First-principles data

Formula; Symmetry; System; Functional; Minimum B-Zr distance [Å]; Distance from B to the nearest ideal Zr lattice site [Å]; Site-to-site distance d for the B jump [Å]
Zr; P6_3/mmc, hexagonal; boron hopping between interstitial positions, highest-energy transition state of (001) in-plane migration, B neighboring 6 Zr; r2SCAN; 2.27; 1.59; 3.24